Calculated properties

When BaSr2TiSn2O9 [P3m1] is calculated with MACE-MPA-0 (machine-learned potential) (remark: without LO-TO splitting), the highest Γ-point phonon frequency is 750 cm^-1. We ran rev-vdW-DF2 on Ga2TeSe [R3m] (remark: without LO-TO splitting) and found that its highest Γ-point phonon frequency is 281 cm^-1. We ran PBEsol on Y3Lu5O4 [C2] (remark: without LO-TO splitting) and found that its highest Γ-point phonon frequency is 390 cm^-1. When quartz-type AlAsO₄ (+0.75% equibiaxial strain in (0001)) is calculated with r2SCAN (remark: without LO-TO splitting), the highest Γ-point phonon frequency is 1026 cm^-1. When zirconium niobium arsenide (ZrNbAs) [I4/mmm] (+0.8% equibiaxial strain in (001)) is calculated with r2SCAN (remark: without LO-TO splitting), the highest Γ-point phonon frequency is 274 cm^-1. We ran LDA on the Ti-Os compound Ti₃Os [Immm] (remark: without LO-TO splitting) and found that its highest Γ-point phonon frequency is 300 cm^-1. We ran PBEsol on In₃PAs₂ [I4̄m2] (remark: without LO-TO splitting) and found that its highest Γ-point phonon frequency is 298 cm^-1. When yttrium zinc carbide (Y₂ZnC) [P6₃/mmc] is calculated with PET-OMat-S (machine-learned potential) (remark: without LO-TO splitting), the highest Γ-point phonon frequency is 375 cm^-1. We ran r2SCAN on MgCd2S3 [P3m1] (remark: without LO-TO splitting) and found that its highest Γ-point phonon frequency is 375 cm^-1. When Sc3InN4 [I4/mmm] (at 3 GPa) is calculated with PET-OMat-S (machine-learned potential) (remark: without LO-TO splitting), the highest Γ-point phonon frequency is 520 cm^-1. We ran LDA on CaCu₂SiTe₄ [I4̄2m] (remark: without LO-TO splitting) and found that its highest Γ-point phonon frequency is 356 cm^-1. We ran PBEsol on RbLiH2I4 [I222] (remark: without LO-TO splitting) and found that its highest Γ-point phonon frequency is 922 cm^-1. When Mg4ZnS2Se3 [Imm2] (-1.5% biaxial strain in the (001) plane) is calculated with PBEsol (remark: without LO-TO splitting), the highest Γ-point phonon frequency is 367 cm^-1. When Pb₅SnS₅Te [P3m1] is calculated with r2SCAN (remark: without LO-TO splitting), the highest Γ-point phonon frequency is 243 cm^-1. We ran r2SCAN on Cd3ZnTe4 [Amm2] (+3% uniaxial strain along [100], other dimensions held) (remark: without LO-TO splitting) and found that its highest Γ-point phonon frequency is 156 cm^-1. When the Ag-Zr-Al compound AgZr₂Al [P4/mmm] is calculated with PBEsol (remark: without LO-TO splitting), the highest Γ-point phonon frequency is 301 cm^-1.